## trigonal Bi₂SbTe₃ in P3̄m1
DFT (r2SCAN) results
V/N: 32.5 A^3/atom